- HfAuZn (P-62m): r2SCAN meta-GGA average Bader charge of Hf 1.79 e, average Bader charge of Au -1.80 e, average Bader charge of Zn 0.01 e